DFT results

r2SCAN+U+rVV10 predicts that CsMnFeCl₆ (space group P312) has a formation energy of -1.5 eV per atom.